Computed values

Formula  Case  Theory  Remark  Relative energy (wurtzite phase = 0) [meV per formula unit]
(Sr, Ti) co-doped layered hexagonal GaN with 25% Sr and 25% Ti on the cation sites, layers held flat  fully relaxed, single Ga₂₄Sr₁₂Ti₁₂N₄₈ SQS  PBEsol  not checked against measurements  247.0
layered hexagonal (held flat) GaN with P on 4.17% of the anion sites  Ga₄₈P₂N₄₆ cell at its equilibrium lattice parameters  r2SCAN+rVV10  not checked against measurements  510.5
rock salt AlN with Li on 8.33% of the cation sites and Ti on 16.7% of the cation sites  stress-free, one quasi-random Al36Ti8Li4N48 cell  LDA  the same calculation in r2SCAN+rVV10 missed its lab check  9.1